Formula & System & Method & Mean Na–Te distance over 3 neighbors of the defect Na atom in a 64-site cell with one k-point [Å] \\
\hline
cadmium(II) telluride (CdTe) & silver–sodium complex (Ag$_{Cd}$–Na$_{Cd}$), q = 0, point group Cs & RPBE at r2SCAN's lattice & 3.120 \\